Simulation summary

Calculations on Ba₃PtO₄ (R3̄c, rhombohedral) with PBEsol yield an electronic density of states near the Fermi level (within about 0.4 eV) of 0.671 states/eV per atom.
With PBEsol, we obtain for PdNi₄Cu₄In₃ (P3m1, trigonal) (under an applied pressure of 3 GPa) an electronic density of states near the Fermi level (within about 0.4 eV) of 0.524 states/eV per atom.